Calculated properties

Compound  Case  Method  Remark  Energy of the segregated solute minus that of the solute on a substitutional site in bulk Mo [eV]
Se at the Σ9 (114)[1-10] symmetric tilt grain boundary in bcc Mo  substituting on the most compressed Mo site, one solute atom per 0.84 nm²  DFT-r2SCAN  this method missed its lab check  -1.84